Q: What does DFT (PBEsol) give for PdAuAg intermetallic [#5]?
A: The cell volume per atom is 15.9 Å3/atom.